Simulation summary

RPBE//rev-vdW-DF2 run on platinum dialuminide (PtAl2) in No. 225, (111)-oriented surface, outer planes as cut: Pt/Al/Al/Pt at depths of 0.0/0.9/2.6/3.4 Å (remark: not checked against measurements) finished: E_surf (at mid-range chemical potentials) = 1.9 J m-2
CCSD(T)//ωB97X-D3(BJ) run on e + AsOF3 → F + AsOF2+ + 2e (dissociative ionization, gas phase) (remark: not checked against measurements) finished: 0 K thermochemical threshold energy = 15.31 eV
rev-vdW-DF2 run on elementary step SiSiSi* + * → Si2* + Si* on Ru(10-15) (remark: this method missed its lab check; an adsorbate's atoms are at most weakly bonded to each other; the barrier may be too low, as DFT didn't follow the whole path) finished: barrier height from the adsorbed reactant to the transition state = 0.99 eV
r2SCAN ΔSCF on HSE06 geometries run on GaN/SiO2 heterostructure formed on the polar surfaces of GaN, O atom (bonded to 3 Si at 1.75 to 1.82 Å; 4.6 Å from the defect's centre; 4.4 Å into the amorphous SiO2 from the interface at the Ga face (0001) of GaN) at an O vacancy (charge +2; 3.6 Å into the amorphous SiO2 from the interface at the Ga face (0001) of GaN) in a stack (remark: atoms' shifts narrowly missed their lab check; one small model of the interface; atoms move off their sites) finished: O 1s core-level shift with respect to the mean binding energy in the interior of a-SiO2 without the defect = 2.80 eV
HSE06 ΔSCF run on non-crystalline ZrO2 layer over a non-crystalline Al2O3 underlayer, mean line of the regular O atoms inside the amorphous Al2O3 in a stack (remark: one small model of the interface; includes this model's interface dipole) finished: EB − ⟨EB⟩ for O 1s (average taken inside the amorphous ZrO2) = 0.86 eV
detailed balance with unit sticking on optB88-vdW//rev-vdW-DF2 run on SiCl4* on Si-terminated Mo5Si3(110) (remark: the same calculation in rev-vdW-DF2 missed its lab check on binding energies) finished: log10 of the thermal desorption rate constant k_des in s⁻¹ at 200 °C = 10.8, log10 of the thermal desorption rate constant k_des in s⁻¹ at 300 °C = 11.6, log10 of the thermal desorption rate constant k_des in s⁻¹ at 400 °C = 12.1
RPBE at r2SCAN's lattice run on 4H-silicon carbide, antisite C on the Si sublattice next to F incorporated on the C sublattice, polytype 4H, total charge Q = -1, local symmetry Cs finished: average C–C bond length over 3 bonds to the defect C = 1.598 Å, fluorine–silicon bond distance in the defect center = 1.638 Å
rev-vdW-DF2//r2SCAN+rVV10 run on bare W(110), reaction [C5H4N]* + Ru(EtCp)2 → EtCp* + [C5H4N]Ru(EtCp)* (Ru(EtCp)2 = bis(ethylcyclopentadienyl)ruthenium) at a full inhibitor layer of pyridine (bound by pyridine → C5H4N* + ½ H2; 4.7 per nm²), 1.48 nm² cell (remark: not checked against measurements; from a constrained structure, not a true saddle) finished: ETS relative to the separated reactants = 5.40 eV, transition-state energy relative to the adsorbed state = 6.05 eV
HSE06 on r2SCAN geometries run on amorphous form of Ga2O3, O atom (bonded to 3 Ga; 2.80 Å from the defect) at an O vacancy holding one H (charge +1; as H on metal; the missing O was bonded to 3 Ga; nearest metals Ga at 1.9 Å, Ga at 2.2 Å, Ga at 2.3 Å, Ga at 3.3 Å and Ga at 3.7 Å) (remark: such values missed their lab check; a learned potential made the glass) finished: ¹⁷O quadrupole coupling C_Q (eQV_zz/h) = 7.14 MHz
DFT (r2SCAN) run on zinc-blende GeSi, Ca incorporated on the Ge sublattice, chemically ordered cell, net defect charge -2, Ca relaxes away from the substitutional site (remark: rough, as an atom is too loosely held to be harmonic) finished: smallest eigenvalue of the on-site force-constant matrix of Ca = 4.1 eV/Å², on-site force constant of Ca along the intermediate principal axis = 4.1 eV/Å², largest eigenvalue of the on-site force-constant matrix of Ca = 9.9 eV/Å²
optB88-vdW//rev-vdW-DF2 run on H elimination from cyclo[C(CH3)(SiH2)CHCHCHCH]* to give cyclo[C(CH3)(SiH)CHCHCHCH]* + H* on the Si-terminated (011) face of PtSi (b < a < c) (remark: not checked against measurements) finished: ΔE of reaction with adsorbates at infinite separation = -0.10 eV
binary-encounter-Bethe (BEB) theory on Hartree-Fock orbitals with an ωB97M-V threshold run on gaseous Ru(acac)2(CO)2, name: bis(acetylacetonato)dicarbonylruthenium (remark: not checked against measurements; Hartree-Fock's electronic state may differ from DFT's) finished: electron-impact ionization rate constant (Maxwellian EEDF, Te = 2 eV) = 8.5e-16 m³/s, electron-impact ionization rate constant (Maxwellian EEDF, Te = 3 eV) = 6.1e-15 m³/s, electron-impact ionization rate constant (Maxwellian EEDF, Te = 5 eV) = 4e-14 m³/s, electron-impact ionization rate constant (Maxwellian EEDF, Te = 10 eV) = 2.2e-13 m³/s
rev-vdW-DF2 on r2SCAN+rVV10 geometries run on Mo single atom on free-standing 1L 1H-MoS2 with three S column vacancies about one ring (remark: not checked against measurements; leaving the opening costs more) finished: energy barrier for passing through the monolayer from the landing site = 1.78 eV
r2SCAN+rVV10 run on m-HfO2 (110) slab in vacuum (P21/c, 8 cation layers), 3 O per face in a 38 Å² surface unit cell, each replaced with 2 F (remark: not checked against measurements) finished: mean cation q_Bader (cation layer 1 from the surface, two-face average) = 2.71 e, mean cation q_Bader (cation layer 2 from the surface, two-face average) = 2.71 e, mean cation q_Bader (cation layer 3 from the surface, two-face average) = 2.65 e, mean cation q_Bader (cation layer 4 from the surface, two-face average) = 2.65 e
DFT (LDA) run on antipolar orthorhombic (Pbca) ZrO2 doped with 6.25 cat.% Zn, charge-compensated by oxygen vacancies on 3.12% of the O sites, fully relaxed, single Zr30Zn2O62 SQS (remark: not checked against measurements) finished: energy relative to the polar orthorhombic Pca2_1 phase = -8.6 meV per formula unit
rev-vdW-DF2 run on SiCl4 adsorbed on the bare (111) facet of Al, coverage 0.91 per nm², reacted: split into SiCl3 (on Al) and Cl (on Al), 1 Si-Cl bond opened (remark: the same calculation in r2SCAN+rVV10 missed its lab check; other products may be lower) finished: ΔE_ads, reactive, from the gas phase (exothermic < 0) = -1.24 eV